Calculated properties

Within r2SCAN meta-GGA, an In atom (neighbours O at 2.13, 2.15, 2.15 and 2.19 Å; H at 2.01 Å; nearest metal Zn at 3.01 Å; 1.67 Å from the defect) at an O vacancy holding one H (charge -1; as H on metal; the missing O was bonded to 3 In; nearest metals In at 1.7 Å, In at 2.0 Å, In at 2.3 Å, In at 2.9 Å and Zn at 3.4 Å) in amorphous InZnO_x (In/Zn = 5/1) (remark: not checked against measurements; a learned potential made the glass; the structure isn't a minimum in HSE06; it may ionize in a larger cell; metals trap two of the electrons, and in HSE06 such forms are almost never as stable as charge +1; without the cell's charged background, about 0.2 eV higher per unit of positive charge; with the core hole its sign may differ) is found to have an initial-state ΔBE(In 1s) vs. the In mean in the defect-free film of 0.69 eV and an In 1s BE shift (initial state only, same atom, defective minus pristine) of 0.40 eV.
An O atom (bonded to 4 Ga; to 3 Ga without the defect; 3.07 Å from the defect) at an O vacancy with one H 2.5 Å away (charge -1; as H on metal; the missing O was bonded to 3 Ga; the metals nearest to the vacant site are Ga at 1.1 Å, Ga at 1.6 Å, Ga at 2.5 Å, Ga at 3.1 Å and Ga at 3.4 Å) in amorphous form of Ga2O3 was studied in HSE06 on r2SCAN geometries (remark: such values missed their lab check; a learned potential made the glass; metals trap two of the electrons), where its ¹⁷O quadrupole coupling constant (C_Q) equals -2.36 MHz.
the gas-phase dissociative ionization e⁻ + FeCpCl → FeCl⁺ + Cp + 2 e⁻ was studied in CCSD(T)//ωB97X-D3(BJ) (remark: not checked against measurements), where its minimum energy thermochemically required for the reaction at 0 K equals 12.03 eV.
An O atom (neighbours Zn at 1.92 Å (which has 4 O), Ga at 1.95 Å (4 O), In at 2.19 Å (5 O), In at 2.46 Å (6 O); 2.85 Å from the defect) at an O vacancy (charge 0; the missing O was bonded to 1 In and 2 Ga; nearest metals Ga at 1.6 Å, In at 1.7 Å, Ga at 2.2 Å, Zn at 2.9 Å and In at 3.1 Å) in amorphous mixed oxide of indium, gallium and zinc in the atomic proportions 2:3:1 was studied in r2SCAN meta-GGA (remark: such values missed their lab check; a learned potential made the glass), where its ¹⁷O quadrupole coupling constant (C_Q) equals -3.03 MHz and its quadrupolar asymmetry parameter ηQ equals 0.47.